{"formula": "aqueous conversion of [As(C3H2O4)(OH)4]⁻ (trigonal bipyramidal, singlet, ligand bound by 1 carboxyl O) to [AsO2(C3H3O4)(OH)]⁻ (tetrahedral, singlet, ligand bound by 1 carboxyl O, protonated at carboxyl O)", "case": "balanced by liquid water; ligand, in any protonation state: malonate", "xc": "ωB97M-V/SMD//B3LYP-D4 with no outer waters", "remark": "not checked against measurements", "standard Gibbs energy change at 25 °C [kJ/mol]": 7.6}
{"formula": "the aqueous conversion of [Ga(C6H5O2)(H2O)4]²⁺ (octahedral, singlet, ligand bound by 1 phenolic O and 1 phenolic OH, protonated at coordinated phenolic O) to [Ga(C6H5O2)(H2O)5]²⁺ (octahedral, singlet, ligand bound by 1 phenolic O, protonated at phenolic O)", "case": "balanced by liquid water; ligand, in any protonation state: catecholate", "xc": "ωB97M-V/SMD//B3LYP-D4 with no outer waters", "remark": "not checked against measurements", "standard Gibbs energy change at 25 °C [kJ/mol]": 5.7}
{"formula": "aqueous conversion of [Ge(H2PO4)2(OH)2(H2O)] (trigonal bipyramidal, singlet, ligand bound by 2 phosphoryl O, protonated at phosphoryl O ×4) to [Ge(H2PO4)2(OH)2] (tetrahedral, singlet, ligand bound by 2 phosphoryl O, protonated at phosphoryl O ×4)", "case": "balanced by liquid water; ligand, in any protonation state: phosphate", "xc": "LC-ωPBE-D3(BJ)/SMD//B3LYP-D4 with no outer waters", "remark": "not checked against measurements", "standard Gibbs energy change at 25 °C [kJ/mol]": -11.7}
{"formula": "aqueous conversion of [Fe(C2H8NO)2(OH)2(H2O)2]³⁺ (octahedral, sextet, ligand bound by 2 alcohol OH, protonated at amine N ×2 and coordinated alcohol O ×2) to [Fe(C2H7NO)(C2H8NO)(OH)(H2O)3]³⁺ (octahedral, sextet, ligand bound by 1 alcohol O and 1 alcohol OH, protonated at amine N ×2 and coordinated alcohol O)", "case": "balanced by liquid water; ligand, in any protonation state: ethanolamine", "xc": "ωB97M-V/SMD//B3LYP-D4 with 12 explicit outer waters and a learned potential's vibrations", "remark": "not checked against measurements; unsure by about 10 kJ/mol", "standard Gibbs energy change at 25 °C [kJ/mol]": 2.0}
{"formula": "aqueous conversion of [Ce(C5H7O2)(OH)(H2O)5]⁺ (dodecahedral, doublet, ligand bound by 2 carbonyl O) to [Ce(C5H7O2)(OH)(H2O)3]⁺ (octahedral, doublet, ligand bound by 2 carbonyl O)", "case": "balanced by liquid water; ligand, in any protonation state: acetylacetonate", "xc": "LC-ωPBE-D3(BJ)/SMD//B3LYP-D4 with no outer waters", "remark": "not checked against measurements", "standard Gibbs energy change at 25 °C [kJ/mol]": -12.9}
{"formula": "aqueous conversion of [Cu(C2H2O2S)(H2O)2]⁻ (distorted T-shaped, singlet, ligand bound by 1 thiol S) to [Cu(C2H2O2S)(H2O)]⁻ (T-shaped, singlet, ligand bound by 1 carboxyl O and 1 thiol S)", "case": "balanced by liquid water; ligand, in any protonation state: thioglycolate", "xc": "PBE0-D3(BJ)/SMD//B3LYP-D4 with no outer waters", "remark": "not checked against measurements", "standard Gibbs energy change at 25 °C [kJ/mol]": -7.6}
{"formula": "aqueous conversion of [Hf(C6H5O7)(OH)(H2O)3] (distorted capped trigonal prismatic, singlet, ligand bound by 1 alcohol O and 2 carboxyl O, protonated at carboxyl O) to [Hf(C6H6O7)(OH)2(H2O)2] (pentagonal bipyramidal, singlet, ligand bound by 1 alcohol OH and 2 carboxyl O, protonated at carboxyl O and coordinated alcohol O)", "case": "balanced by liquid water; ligand, in any protonation state: citrate", "xc": "PBE0-D3(BJ)/SMD//B3LYP-D4 with no outer waters", "remark": "not checked against measurements", "standard Gibbs energy change at 25 °C [kJ/mol]": 11.9}
{"formula": "aqueous conversion of [Cu(C3H2O4)(H2O)2]⁻ (T-shaped, singlet, ligand bound by 1 carboxyl O) to [Cu(C3H3O4)(OH)]⁻ (linear, singlet, ligand bound by 1 carboxyl O, protonated at carboxyl O)", "case": "balanced by liquid water; ligand, in any protonation state: malonate", "xc": "PBE0-D3(BJ)/SMD//B3LYP-D4 with no outer waters", "remark": "not checked against measurements", "standard Gibbs energy change at 25 °C [kJ/mol]": -7.8}
{"formula": "the aqueous conversion of [SiF4(H2O)2] (octahedral, singlet) to [SiF4(H2O)] (trigonal bipyramidal, singlet)", "case": "balanced by liquid water", "xc": "LC-ωPBE-D3(BJ)/SMD//B3LYP-D4 with no outer waters", "remark": "not checked against measurements", "standard Gibbs energy change at 25 °C [kJ/mol]": 8.2}
{"formula": "aqueous conversion of [In(C2F3O2)(H2O)5]²⁺ (octahedral, singlet, ligand bound by 1 carboxyl O) to [In(C2F3O2)(H2O)6]²⁺ (pentagonal bipyramidal, singlet, ligand bound by 1 carboxyl O)", "case": "balanced by liquid water; ligand, in any protonation state: trifluoroacetate", "xc": "ωB97M-V/SMD//B3LYP-D4 with no outer waters", "remark": "not checked against measurements", "standard Gibbs energy change at 25 °C [kJ/mol]": 16.1}
{"formula": "aqueous conversion of [WO2(C2H4O2)2(OH)2] (distorted octahedral, singlet, ligand bound by 2 carboxyl O, protonated at carboxyl O ×2) to [WO2(C2H3O2)(C2H4O2)(OH)] (octahedral, singlet, ligand bound by 3 carboxyl O, protonated at carboxyl O)", "case": "balanced by liquid water; ligand, in any protonation state: acetate", "xc": "r²SCAN-D4/SMD//B3LYP-D4 with no outer waters", "remark": "not checked against measurements", "standard Gibbs energy change at 25 °C [kJ/mol]": 10.5}
{"formula": "aqueous conversion of [TiO(C3H4O4)(H2O)4]²⁺ (octahedral, singlet, ligand bound by 1 carboxyl O, protonated at carboxyl O ×2) to [TiO(C3H4O4)(H2O)5]²⁺ (pentagonal bipyramidal, singlet, ligand bound by 1 carboxyl O, protonated at carboxyl O ×2)", "case": "balanced by liquid water; ligand, in any protonation state: malonate", "xc": "ωB97M-V/SMD//B3LYP-D4 with 12 explicit outer waters and a learned potential's vibrations", "remark": "not checked against measurements; unsure by about 10 kJ/mol", "standard Gibbs energy change at 25 °C [kJ/mol]": 30.0}
{"formula": "aqueous conversion of [VO(C3H2O4)(OH)(H2O)2] (distorted octahedral, singlet, ligand bound by 2 carboxyl O) to [VO2(C3H3O4)(H2O)] (trigonal bipyramidal, singlet, ligand bound by 2 carboxyl O, protonated at carboxyl O)", "case": "balanced by liquid water; ligand, in any protonation state: malonate", "xc": "r²SCAN-D4/SMD//B3LYP-D4 with no outer waters", "remark": "not checked against measurements", "standard Gibbs energy change at 25 °C [kJ/mol]": 9.5}
{"formula": "aqueous conversion of [Sc(C2O4)(H2O)5]⁺ (capped trigonal prismatic, singlet, ligand bound by 2 carboxyl O) to [Sc(C2O4)(H2O)6]⁺ (square antiprismatic, singlet, ligand bound by 2 carboxyl O)", "case": "balanced by liquid water; ligand, in any protonation state: oxalate", "xc": "ωB97M-V/SMD//B3LYP-D4 with 12 explicit outer waters and a learned potential's vibrations", "remark": "not checked against measurements; unsure by about 10 kJ/mol", "standard Gibbs energy change at 25 °C [kJ/mol]": 19.0}
{"formula": "aqueous conversion of [Ru(NH2OH)(OH)(H2O)4]²⁺ (octahedral, doublet, ligand bound by 1 amine N, protonated at O on N) to [Ru(NH2OH)(OH)(H2O)4]²⁺ (octahedral, doublet, ligand bound by 1 O on N, protonated at amine N)", "case": "ligand, in any protonation state: hydroxylamine", "xc": "r²SCAN-D4/SMD//B3LYP-D4 with no outer waters", "remark": "not checked against measurements", "standard Gibbs energy change at 25 °C [kJ/mol]": 2.7}
{"formula": "aqueous conversion of [Sr(HPO4)(H2O)7] (square antiprismatic, singlet, ligand bound by 1 phosphoryl O, protonated at phosphoryl O) to [Sr(HPO4)(H2O)6] (dodecahedral, singlet, ligand bound by 2 phosphoryl O, protonated at phosphoryl O)", "case": "balanced by liquid water; ligand, in any protonation state: phosphate", "xc": "LC-ωPBE-D3(BJ)/SMD//B3LYP-D4 with no outer waters", "remark": "not checked against measurements", "standard Gibbs energy change at 25 °C [kJ/mol]": 1.6}